We ran AM05 on Al5P2As3 (Cm) and found that its computed smallest direct gap is 1.791 eV.

When MgSc2In (P4/mmm) is calculated with LAK, the computed band gap is 0.00 eV.

We ran WC on Pt3Au (P-6m2) and found that its density of states within about 0.2 eV of the Fermi level is 1.389 states/eV per atom and its mean Fermi velocity is 3.469 10⁵ m/s.

When LaScNi2Sn2 (P-3m1) is calculated with OFR2, the volume is 20.5 Å³/atom.

When Nb8Cu2AlIn (P422) is calculated with DFT-HSE06, the volume is 17.1 Å³/atom.

We ran DFT-r2SCAN on Cr3Al (Pm-3n) (on the lattice of Cr3Si) and found that its mean distance to the nearest neighbour is 2.306 Å and its mean distance from the Al site to its 12 nearest neighbours is 2.504 Å.

When KHI2 (I4/mcm) is calculated with DFT-r2SCAN, the mean electronic relative permittivity is 3.325, the long-wavelength refractive index (mean over directions) is 1.823 and the birefringence (extraordinary less ordinary index) is -0.267.

When Cs4Bi3SbN4 (Cm) is calculated with TM (remark: doubtful: it includes the strain energy of another functional's geometry), the energy of formation is -0.28 eV/atom.

We ran HISS+SOC on Ga3AlN3As (P3m1) and found that its computed band gap is 0.00 eV.

We ran DFT-HSE06 on Nb2PtAu (P4/mmm) (remark: doubtful) and found that its density of states within about 0.2 eV of the Fermi level is 0.419 states/eV per atom and its mean Fermi velocity is 5.351 10⁵ m/s.

We ran r2SCAN+rVV10 on Co4Al3Ge (Pmmm) and found that its net moment is 0.23 μB/atom.

When chalcopyrite CdGeP2 (I-42d) is calculated with B1WC, the computed smallest direct gap is 1.665 eV. In the lab, CdGeP2 (I-42d) shows a band gap of 1.8 eV (0 K).

When LiHfRhSi (F-43m) is calculated with DFT-PBEsol, the energy of formation is -0.81 eV/atom.

When AuAgCl6 (R-3) (-0.5% biaxial strain in the (0001) plane) is calculated with PBEsol+D3(BJ)-ATM, the lowest optical phonon at the zone centre (negative if imaginary) is 57.82 cm⁻¹.

We ran DFT-PBEsol on AuCu2In (P4/mmm) and found that its elastic constant C33 is 149.2 GPa, its elastic constant C44 is 61.31 GPa, its Drude plasma energy (mean over directions) is 8.567 eV, its Drude plasma energy (in the basal plane) is 8.621 eV, its Drude plasma energy (along c) is 8.456 eV and its resistivity times mean free path, ρλ (mean over directions) is 8.235 10⁻¹⁶ Ω m².

When AlB3P4 (Cm) is calculated with DFT-r2SCAN, the mean distance from B to its 4 nearest neighbours is 2.030 Å and the mean distance from Al to its 4 nearest neighbours is 2.236 Å.